First-principles data

Formula; Symmetry; Functional; Remark; Result
CuPdSe3; #11; r²SCAN; -; ρλ along the worst axis 82.6 ×10⁻¹⁶ Ω m²
ScRhSi; #189; r²SCAN; metallic, and in good metals electrons carry most of the heat; "K/G 1.83; speed of sound (longitudinal) 6.73 km/s; transverse elastic wave velocity vt 3.78 km/s; mean sound velocity vm 4.21 km/s; Debye temperature (ΘD) 501 K; minimum lattice thermal conductivity 1.3 W/m-K"
SrNi2P4; #70; r²SCAN; -; "Ni 3d PDOS per atom integrated over occupied states 8.9; band center ε_3d − EF of occupied Ni states -2.46 eV; P 3p PDOS per atom integrated over occupied states 3.7; band center ε_3p − EF of occupied P states -4.66 eV"
Pb2MgWO6; Pnma; r²SCAN; -; calculated lowest direct bandgap including spin-orbit interaction 2.69 eV
diaboleite (Pb2Cu(OH)4Cl2); -; r2SCAN+rVV10; -; incompressibility 41 GPa
MgCoPd6; #123; r²SCAN; -; "saturation magnetic polarisation Js 0.33 T; DOS spin polarization at EF -40 %"
VCr2C2; #63; r²SCAN; -; "V 3d PDOS per atom integrated over occupied states 3.8; band center ε_3d − EF of occupied V states -3.32 eV; Cr 3d PDOS per atom integrated over occupied states 5.0; band center ε_3d − EF of occupied Cr states -2.88 eV; C 2p PDOS per atom integrated over occupied states 3.4; band center ε_2p − EF of occupied C states -4.71 eV"
HfNiSb; P-6m2; r²SCAN; -; volume 18.2 A^3/atom
LaYSc2Se4; #10; r²SCAN; -; "absorption cross section per unit volume of a small sphere in water from 400 to 700 nm 40 μm²/μm³; absorption cross section per unit volume of a small sphere in water from 700 to 1350 nm 11 μm²/μm³"
monoclinic praseodymium scandium borate; -; r²SCAN; 4f levels left out; "energy above hull (E_hull) 0.0 meV per atom; calculated density 3.84 g/cm3"
Nb2CoRh5; #38; r2SCAN + SOC; -; "Co orbital moment for magnetization along the b axis 0.059 Bohr magnetons; orbital contribution to the Co magnetic moment with spins oriented along the c axis 0.062 Bohr magnetons"
C8H15N5O8; #2; r2SCAN+rVV10; -; "C 2p PDOS per atom integrated over occupied states 2.2; carbon 2p band centre (filled states only, valence band top at zero) -5.79 eV; H 1s PDOS per atom integrated over occupied states 0.5; hydrogen 1s band centre (filled states only, valence band top at zero) -6.78 eV; O 2p PDOS per atom integrated over occupied states 4.7; oxygen 2p band centre (filled states only, valence band top at zero) -3.19 eV"
CaInGaO4; #63; r²SCAN; -; splitting of the top two valence bands 0.00 eV
Cs4Pd(PO4)2; #2; HSE06; -; calculated Eg 3.96 eV
YNiGa2; Cmmm; r²SCAN; -; "spectral reflectance R(λ) at 450 nm 37 %; spectral reflectance R(λ) at 550 nm 47 %; spectral reflectance R(λ) at 633 nm 55 %; spectral reflectance R(λ) at 650 nm 56 %"
rubidium cadmium chloride; #62; r2SCAN+rVV10; -; "me* (DOS) 0.44 mₑ; effective density of states at the conduction band edge at 300 K 7.4e+18 per cm³; gap to the next-higher conduction band 0.48 eV; valence-band hole effective mass 4.2 mₑ; density of states effective mass of holes 11 mₑ; effective density of states in the valence band at 300 K 8.8e+20 per cm³"